DFT results

## H interstitial defect in the vicinity of the monoclinic HfO2(001)/a-SiO2 interface, d = 1.5 Å from interface 1 into a-SiO2, bonding: 1 O (q = +1), 1 Hf + 1 Si (q = -1)
HSE06 results
remark: one site in one model; this method missed its lab check
transition level above valence band of monoclinic HfO2 (+1/-1): 4.05 eV
transition level below conduction band of monoclinic HfO2 (+1/-1): 1.63 eV
transition level above valence band of amorphous SiO2 (+1/-1): 4.59 eV
transition level below conduction band of amorphous SiO2 (+1/-1): 2.88 eV